Simulation summary

When a Zn atom (bonded to 5 O; 3.96 Å from the defect) at interstitial H (charge +1; as a hydroxyl; nearest metals In at 2.5 Å, Zn at 2.5 Å, Zn at 2.5 Å, Zn at 2.7 Å and In at 2.8 Å) in non-crystalline In–Ga–Zn oxide with [In]:[Ga]:[Zn] = 1:1:4 is calculated with DFT (r2SCAN) (remark: such values missed their lab check; a learned potential made the glass; includes a lasting rearrangement of the glass), the QCC C_Q for Zn-67 is 15.6 MHz and the η (EFG) is 0.57.